We ran transition-state theory on PBEsol with r2SCAN+rVV10's prefactor on an isolated Al adatom on Cu(100) under 3% biaxial compressive strain (remark: not checked against measurements; the prefactor is assumed, and may be tenfold off) and found that its rate per path of exchange with a surface atom (25 °C) is 0.018 s⁻¹, its rate per path of exchange with a surface atom (100 °C) is 15 s⁻¹, its rate per path of exchange with a surface atom (250 °C) is 33000 s⁻¹ and its rate per path of exchange with a surface atom (400 °C) is 2.3e+06 s⁻¹.